Calculated properties

At the r2SCAN+rVV10 level, Br6PbRbTm in P312 shows a cell volume per atom of 38 Å^3/atom.

At the r2SCAN level, InPd5Zn2 in Pbam shows a Pd 4d electron count per atom (filled states) of 9.5, an occupied Pd 4d band centre relative to EF of -2.69 eV, a Zn 3d electron count per atom (filled states) of 10, an occupied Zn 3d band centre relative to EF of -7.06 eV, an In 5s electron count per atom (filled states) of 1.2 and an occupied In 5s band centre relative to EF of -6.33 eV.